crystal & case & theory & remark & out-of-plane potential difference (top minus bottom, in vacuum) [mV] \\
\hline
bilayer of GaSe-type Ga2SSe (Se-Ga-Ga-S from the bottom) on PtSe2 in AbC CaaC stacking & sites labeled bottom to top, uppercase for anions and lowercase for cations, strained to the same lattice parameter & optB86b-vdW & not checked against measurements & -167.9 \\